## thermal Cu ALD on Cu(111) using Cu(P(CH3)3)Cp followed by (CH3)3CNH2, doses: 10 Pa for 2 s then 100 Pa for 10 s, with 5 s purges
a mean-field microkinetic model on rev-vdW-DF2 (worse than guessing on published processes) results
remark: this model missed its lab check; the precursor already loosens a ligand as it lands; the model has no sink for the precursor's carbon, so any that stays limits growth; no growth of Cu, with solid C favoured; that may be false, as this functional puts deposition too far uphill; not yet steady
net Cu atom uptake per ALD cycle at 400 °C: 0.032 atoms/nm²